First-principles data

compound  case  functional  remark  result
CH3CH2OH(ads) → CH3CHOH(ads) + H(ads) on Mo(110) at a CH2CHCHCH2 precoverage of 1.8 nm⁻²  surface cell area 1.12 nm²  RPBE//rev-vdW-DF2  -  activation energy from the adsorbed reactant 0.82 eV; reverse activation energy relative to the separately adsorbed products 0.98 eV; ΔΔE_TS (covered − clean, each vs. gas phase) 0.21 eV
the reaction Al(CH3CH(CH2)CH3)3Cl* → Al(CH3CH(CH2)CH3)2Cl* + CH3CH(CH2)CH3* on Al/Ni-terminated NiAl(110)  -  rev-vdW-DF2  this method missed its lab check; only an estimate, as no saddle converged  activation energy from the adsorbed reactant 0.43 eV
transfer of one hydrogen atom from adsorbed MoO2(NH2)Br to the Mo/N-terminated β-Mo2N(001) surface to leave adsorbed MoO2(NH)Br  -  rev-vdW-DF2  this method missed its lab check  activation energy from the adsorbed reactant 1.52 eV
the reaction Al(CH3CH(CH2)CH3)Cl* → Al(CH3CH(CH2)CH3)* + Cl* on Al-terminated γ-TiAl(110)  -  r2SCAN+rVV10//rev-vdW-DF2  the same calculation in rev-vdW-DF2 missed its lab check; the slab's lower magnetic state isn't used  activation energy from the adsorbed reactant 0.19 eV
dissociation of adsorbed CH3NH into adsorbed CH3N and H on Ru(10-15)  -  optB88-vdW//rev-vdW-DF2  the same calculation in rev-vdW-DF2 missed its lab check  activation energy from the adsorbed reactant 1.05 eV
reaction Ru(dmbd)* → Ru(CH3C(CH2)C(CH2)CH2)* + H* on Ru/Si-terminated CsCl-type RuSi(110)  dmbd: 2,3-dimethylbutadiene  r2SCAN+rVV10//rev-vdW-DF2  the same calculation in rev-vdW-DF2 missed its lab check; the barrier may be too low, as DFT didn't follow the whole path  activation energy from the adsorbed reactant 1.06 eV
CH3NCCH2* dissociation to CH2CNCH2* + H* on Si-terminated IrSi(011) (cell axes ordered b < a < c)  -  optB88-vdW//rev-vdW-DF2  the same calculation in rev-vdW-DF2 missed its lab check  activation energy from the adsorbed reactant 1.38 eV; saddle-point energy with respect to the gaseous reactant -1.12 eV
elementary step CCCC* → CCC* + C* on the Ni termination of δ-Ni2Si(100) in the b < a < c cell setting  -  rev-vdW-DF2  this method missed its lab check  activation energy from the adsorbed reactant 1.95 eV